Simulation summary

* LaRu₂RhB₂ (lanthanum ruthenium rhodium boride) (Cmmm, orthorhombic): r2SCAN density ρ 9.51 g/cm³, energy relative to the most stable decomposition products 28 meV/atom, cohesive energy of the solid 6.29 eV per atom, N(EF) 0.47 per eV per atom
* AgZn₂AlTe₄ (silver zinc aluminum telluride) (I-42m, tetragonal): r2SCAN's bands fitted to HSE06's (with spin-orbit coupling) E_CBM − E_VBM of the bands used (HSE06+SOC) 1.85 eV
* ZrTeSe₂ (P2₁/m, monoclinic), temperature: 300: r2SCAN+rVV10 (remark: without scattering by electrons) highest principal lattice thermal conductivity (LTC) at 300 K from an r2SCAN phonon BTE calculation 7.28 W/m·K, Tr(κL)/3 of the isotopically pure material at 300 K (BTE, r2SCAN functional) 4.36 W/m·K, a-axis lattice thermal conductivity at 300 K (r2SCAN, phonon BTE) 4.54 W/m·K, lattice thermal conductivity along the b axis at 300 K (BTE, r2SCAN) 7.28 W/m·K, c-axis κ_lat at 300 K from first-principles Boltzmann transport (r²SCAN) 1.12 W/m·K
* RbBi(CO₃)₂ (P2₁, monoclinic): rev-vdW-DF2 density ρ 4.81 g/cm³, energy relative to the most stable decomposition products -15 meV/atom
* Rb3Cu5O4 (P21/c): r2SCAN+U calculated direct gap Eg^dir 2.12 eV
* Zn3Sn2Te5 (Cm): r2SCAN+rVV10 calculated energy band gap 0.48 eV
* YMnGa intermetallic (Imma, orthorhombic): r2SCAN net magnetic moment μ 0.00 μ_B/atom
* Cu₁₁Zn₃GeS₁₅ (Cm, monoclinic): r2SCAN visible light transmittance of a film 200 nm thick 15 %, 555 nm reflectivity 5 %
* ScAlO3 (P63cm): HSE06 net magnetic moment μ 0.00 μ_B/atom
* CuAsS₂ (Pnma, orthorhombic): r2SCAN+rVV10 volume 18.9 Å³/atom
* Ti2InO (P63/mmc): PBEsol with the coupling to phonons γ 17.68 mJ/(mol K²)
* TiSiTe (I4/mmm): the Boltzmann equation for a metal (on r2SCAN's electron-phonon coupling, with PBEsol's spin-orbit correction) electron mean free path λ at 300 K (r2SCAN, with any SOC correction) 17.5 nm, phonon contribution to the electrical resistivity at 300 K at the r2SCAN level, with any spin-orbit coupling (SOC) correction included 26.52 uOhm cm, r2SCAN square-wire resistivity ρ (w = 8 nm, T = 300 K, any SOC correction included) 40.2 uOhm cm, Drude relaxation time at 300 K (r2SCAN, with any spin-orbit correction) 24.2 fs, resistivity anisotropy ρ_max/ρ_min 25.76, phonon-limited electrical resistivity at 300 K in the lowest-resistivity direction 18.03 uOhm cm
* Zn₄Se₃S (P-43m, cubic): r2SCAN density ρ 5.02 g/cm³, energy relative to the most stable decomposition products 7 meV/atom, cohesive energy of the solid 2.93 eV per atom
* K₆Ta₃Nb₃O₁₂(BO₃)₄ (P-62m, hexagonal): r2SCAN energy relative to the most stable decomposition products 1 meV/atom
* MgAl2GeSe2 (I-4m2): HSE06 HSE06 hole complexity factor 33.1, mh* in the lightest direction (HSE06) 0.32 mₑ, smallest HSE06 direct gap between the top two valence bands near the band edge 0.12 eV, assured HSE06 complexity factor for holes 4.2, assured valence-band density of states effective mass at the HSE06 level 1.36 mₑ
* Fr₂CsH₃ (francium cesium hydride) (P-3m1, trigonal): r2SCAN volume 33.8 Å³/atom